First-principles data

We ran r²SCAN on Cs2Cr3Se4 (Cm) and found that its energy of the FM state above the lowest magnetic order (collinear or noncollinear) is 111 meV per magnetic atom. When La7Zr5Os3O28 (R-3m) is calculated with r²SCAN, the energy of the FM state above the lowest magnetic order (collinear or noncollinear) is 140 meV per magnetic atom.